Simulation summary

* FrK$_{2}$CrO$_{4}$ in I-42m, #121: GGA-PBEsol formation enthalpy -1.85 eV per atom